DFT results

According to LAK on r2SCAN geometries, a Zn atom (bonded to 5 O; 3.80 Å from the defect) at an O vacancy holding one H (charge -1; as H on metal; the missing O was bonded to 1 In and 3 Ga; nearest metals Ga at 2.0 Å, Ga at 2.2 Å, Ga at 2.5 Å, In at 2.5 Å and In at 2.9 Å) in InGaZnO4 (amorphous) (remark: such values missed their lab check; a learned potential made the glass; metals trap two of the electrons, and in HSE06 such forms are almost never as stable as charge +1) has a ⁶⁷Zn quadrupole coupling constant (C_Q) of 22.9 MHz.